Simulation summary

With hybrid DFT (HSE06), we obtain for polar orthorhombic (space group No. 29) Hf₀.₅Zr₀.₅O₂ with Si on 6.25% of cation sites and uncompensated V_O on 3.12% of the O sublattice (fully relaxed (zero stress), one Hf₁₅Zr₁₅Si₂O₆₂ SQS realization, single ferroelectric domain, Voigt axes 1 ∥ long lattice vector and 3 ∥ P counted from fluorite) (remark: not checked against measurements; the polar phase is strongly distorted) a piezoelectric coefficient e31 of -2.31 C/m2, a piezoelectric coefficient e32 of -1.41 C/m2, a piezoelectric coefficient e15 of -0.36 C/m2 and a piezoelectric coefficient e24 of 0.46 C/m2.
With transition-state theory on HSE06-D3(BJ)//r2SCAN+rVV10, we obtain for the reaction [C2F3O2]* + HfCp(NMe2)3 → NMe2* + [C2F3O2]Hf(C5H5)(NMe2)2 (HfCp(NMe2)3 = (cyclopentadienyl)tris(dimethylamido)hafnium) at a full inhibitor layer of CF3COOH (bound by CF3COOH + NH2* → C2O2F3* + NH3; 3.4 per nm²) on a-Si₃N₄ with an areal density of 4.3 per nm² for NH₂ and 4.3 per nm² for NH (A = 1.16 nm², P = 10 Pa) (remark: not checked against measurements; a higher saddle may lie on the way; its edge-sharing tetrahedra may be unusually reactive; one patch of a glass that a learned potential made; the slab has a lower form; with estimated vibrations) a log10(net TOF / s⁻¹) at 150 °C, without competing reactions of -36.0, a log10(net TOF / s⁻¹) at 250 °C, without competing reactions of -29.9 and a log10(net TOF / s⁻¹) at 350 °C, without competing reactions of -25.8.
With LAK + Boltzmann transport with a constant relaxation time, we obtain for ullmannite nickel antimony sulfide (r2SCAN-relaxed structure) (remark: the same calculation in r2SCAN missed its lab check on Hall coefficients for a constant mean free path; the mean Hall coefficient's sign depends on the scattering that is assumed; may not be converged) a normal Hall coefficient at 295 K (low field, negative for n-type conduction) of -9.90 ×10⁻¹⁰ m³/C.
With r2SCAN-D4//ωB97X-D3(BJ), we obtain for the gas-phase electron-impact dissociative ionization e + SiH₂I₂ → SiH₂I⁺ + I + 2e (remark: not checked against measurements) a thermodynamic threshold energy at 0 K of 10.76 eV.
Calculations on the reaction Ru(tmm)(CO)3 → Ru(tmm)(CO)2* + CO* (Ru(tmm)(CO)3 = tricarbonyl(trimethylenemethane)ruthenium) at a full inhibitor layer of butylamine (bound by BuNH2 → C4H10N* + ½ H2; 5.6 per nm²) on pristine TiN(100) (1.78 nm² periodic slab model) with rev-vdW-DF2//r2SCAN+rVV10 (remark: not checked against measurements; from a constrained structure, not a true saddle) yield an E_TS − E(separated reactants) of 4.03 eV and a transition-state energy difference between the inhibited and uninhibited surfaces (inhibited − uninhibited, each at its best site) of 4.33 eV.
Calculations on single Sn atom on suspended single-layer 1T-ZrS₂ with one V_S in the top face (as adsorbed, bottom-side approach) with r2SCAN+rVV10 yield a Sn Bader charge of 1.07 e, a shortest Sn-S distance of 2.60 angstrom and a shortest Sn-Zr distance of 3.27 angstrom.
Calculations on the wet-etch step in which F⁻(aq) cleaves the Ge-Ge bond of GeH(GeH₃)(SiH₃)-GeH₃ (cluster model of SiGe) (3 more waters included explicitly, 1 mol dm⁻³ etchant, proceeds directly with no adduct) with ωB97M-V/C-PCM//B3LYP-D4 (remark: this method missed its lab check; ωB97M-V's barriers for Ge and SiGe are far above those from measured etch rates) yield an overall free-energy barrier ΔG‡ (25 °C, largest climb from the reactants or any earlier minimum) of 159.7 kJ mol⁻¹ and a log10 of the per-bond transition state theory rate in s⁻¹ at 25 °C in 1 M etchant of -15.2.
Calculations on a tetragonal P4mm KNbO₃(001) ferroelectric capacitor with Au(001) electrodes under short-circuit boundary conditions (17 cation planes thick, ending in NbO2, fcc Au strained to fit the film, abrupt single-domain model, at the interface that the polarization points toward) with r2SCAN+rVV10 (remark: not checked against measurements) yield an areal density of contacts between niobium in the film and gold in the electrode of 6.3 per nm², a length of the shortest contact between niobium in the film and gold in the electrode of 2.90 angstrom and an average Nb(film)–Au(electrode) contact distance of 2.90 angstrom.